Calculated properties

According to ωB97X-D3(BJ), gaseous Cr(CO)5(OH2)⁺ (doublet, cation of: aquapentacarbonylchromium) has a largest C-Cr-O angle of 180 degrees.